vanadium molybdenum phosphide (VMoP₂) (space group Pmc2₁) / PET-MAD-S 1.6 (machine-learned potential) / formation energy per atom -0.75 eV atom⁻¹
Cu₂TlCsBr₃Cl (space group P1) / r2SCAN / formation energy per atom -1.04 eV atom⁻¹
Ba-La-Pt compound BaLaPt₄ (space group F4̄3m) / r²SCAN+SOC / formation energy per atom -0.94 eV atom⁻¹
barium iron hydride (Ba₂FeH₆) (space group Fm3̄m) / RPA@r²SCAN / formation energy per atom -0.51 eV atom⁻¹
Ge3InGaTe6 (space group R3m) / r²SCAN+rVV10 / formation energy per atom -0.17 eV atom⁻¹
In2PtAg (space group P4/mmm) / r2SCAN / formation energy per atom -0.22 eV atom⁻¹
Zr-V-Bi compound ZrVBi (space group I4/mmm) / SevenNet-l3i5 (machine-learned potential) / formation energy per atom -0.08 eV atom⁻¹
titanium tantalum aluminum carbide (Ti₃TaAl₂C₂) (space group P3m1) / OFR2 / formation energy per atom -0.77 eV atom⁻¹
V-Zr-Cr-Ru compound VZrCrRu (space group P4mm) / RPA@PBEsol (remark: doubtful: it includes the strain energy of another functional's geometry) / formation energy per atom -0.18 eV atom⁻¹
ZrTi₃C₂As₂ (space group P3m1) / r2SCAN / formation energy per atom -1.05 eV atom⁻¹
Cd₄HgSSe₄ (space group R3m) / HSE06 / formation energy per atom -0.68 eV atom⁻¹
Zr-Ir-Cu-In compound ZrIrCuIn (space group F4̄3m) / HSE06 / formation energy per atom -0.54 eV atom⁻¹
potassium silver titanium selenide (K₂Ag₂TiSe₄) (space group C222) / HSE06 (remark: doubtful: it includes the strain energy of another functional's geometry) / formation energy per atom -1.05 eV atom⁻¹
VNb4 (space group R-3m) / PET-OMAD-S (machine-learned potential) / formation energy per atom 0.04 eV atom⁻¹
Zn₄Se₃Te (space group Pmm2) / LDA / formation energy per atom -0.43 eV atom⁻¹
Pb₄S₆SeTe (space group R3m) / PET-OMat-S (machine-learned potential) / formation energy per atom -0.14 eV atom⁻¹
titanium gallium silicide (Ti₆GaSi) (space group P6̄m2) / r²SCAN+SOC / formation energy per atom -0.43 eV atom⁻¹
Cu-Rh-Al compound Cu₃RhAl₄ (space group Im3̄m) / r²SCAN+rVV10 (remark: doubtful: it includes the strain energy of another functional's geometry) / formation energy per atom -0.47 eV atom⁻¹
V2Mn3Al (space group Cmmm) / PET-OMat-S (machine-learned potential) / formation energy per atom -0.32 eV atom⁻¹
Ga₂IBr (space group C2/m) / optPBE-vdW / formation energy per atom -0.69 eV atom⁻¹
titanium niobium carbide (TiNbC₂) (space group R3m) / PET-OMat-S (machine-learned potential) / formation energy per atom -0.53 eV atom⁻¹
rubidium magnesium gold selenide (RbMgAuSe₂) (space group P2/c) / r²SCAN+D3(BJ)+SOC / formation energy per atom -1.09 eV atom⁻¹
SrMgYWO6 (space group Cm) / PBEsol / formation energy per atom -2.73 eV atom⁻¹
Ba2LuBiO6 (space group Fm-3m) / SCAN (remark: doubtful: it includes the strain energy of another functional's geometry) / formation energy per atom -2.69 eV atom⁻¹
rubidium lithium cadmium telluride (RbLiCdTe₂) (space group I4̄m2) / PET-OMAD-S (machine-learned potential) / formation energy per atom -0.85 eV atom⁻¹
Ta₂Nb₂AsBi₃ (space group Pmm2) / r2SCAN / formation energy per atom 0.17 eV atom⁻¹
zirconium gallium antimonide (Zr₂GaSb₃) (space group P4̄m2) / TPSS (remark: doubtful: it includes the strain energy of another functional's geometry) / formation energy per atom -0.64 eV atom⁻¹
Al4La (space group I4/mmm) / HSE06 (remark: doubtful: it includes the strain energy of another functional's geometry) / formation energy per atom -0.22 eV atom⁻¹; vs expt.: Al4La (phase not stated): formation enthalpy -42.2 kcal/mol (298 K)
Ta-V-Cr-Co compound Ta₂VCrCo₂ (space group C2/m) / r²SCAN+rVV10 / formation energy per atom -0.09 eV atom⁻¹
hafnium copper sulfide (HfCu₃S₄) (space group P4̄3m) / PET-MAD-S 1.6 (machine-learned potential) / formation energy per atom -0.72 eV atom⁻¹
As₃AlN₃Sb (space group Cm) / PET-MAD-S 1.6 (machine-learned potential) / formation energy per atom 0.25 eV atom⁻¹
Hf-Pt-Zn compound HfPtZn₄ (space group P6/mmm) / PBEsol / formation energy per atom -0.38 eV atom⁻¹